Simulation summary

Calculations on Cu1 Pd2 Sc3 (P-3m1, trigonal) with hybrid DFT (HSE06) yield an average DOS within approximately ±0.4 eV of the Fermi level of 0.531 states/eV per atom.

With vdW-DF2, we obtain for Ag2MgI4 (Cmmm) (remark: doubtful) a directionally averaged hole effective mass (harmonic mean) of 0.517 mₑ.